{"compound": "B-type promethium oxide", "method": "HSE", "remark": "4f levels left out", "calculated band gap [eV]": 5.24}
{"compound": "K2TlBiF6", "space_group": "P21", "method": "HSE", "calculated band gap [eV]": 5.23}